Simulation summary

Task: estimate the DFT (LDA) result for HfPtSSe3 (Pm) (remark: doubtful: the gap is so narrow that the bands may be inverted).
Answer: mean electron effective mass 0.29 m_e

Q: What does r2SCAN+D3(BJ) give for BAl$_{3}$P$_{3}$As (P3m1)?
A: The mean electron effective mass is 0.21 m_e.

Q: What does DFT (r2SCAN) give for MgTiIrGa (F$\bar{4}$3m) (remark: doubtful)?
A: The mean electron effective mass is 1.32 m_e.

Q: What does HISS+SOC give for Ca4GeS5 (I4) (remark: doubtful)?
A: The mean electron effective mass is 0.42 m_e.

Task: estimate the TASK result for half-Heusler TiCoAs (F-43m).
Answer: mean electron effective mass 2.56 m_e

Task: estimate the DFT (r2SCAN) result for BeHg$_{3}$S$_{4}$ (I$\bar{4}$2m).
Answer: mean electron effective mass 0.11 m_e

Q: What does MS0 give for CsRb$_{2}$Au$_{3}$Bi$_{2}$ (R$\bar{3}$m) (remark: doubtful)?
A: The mean electron effective mass is 0.37 m_e.

Q: What does mTASK give for Ca$_{3}$BeN$_{2}$O (P4/mmm) (remark: doubtful)?
A: The mean electron effective mass is 0.48 m_e.

Task: estimate the revTPSS result for Sr$_{3}$ZnN$_{2}$O (P4/mmm) (remark: doubtful).
Answer: mean electron effective mass 0.30 m_e

Q: What does DFT (r2SCAN) give for KGaSi (P63/mmc)?
A: The mean electron effective mass is 0.32 m_e.

Q: What does mBEEF give for CdGa$_{4}$P$_{4}$Se (R3m)?
A: The mean electron effective mass is 0.14 m_e.

Q: What does DFT (LDA) give for In2AlGaB2As6 (P1) (remark: doubtful)?
A: The mean electron effective mass is 0.31 m_e.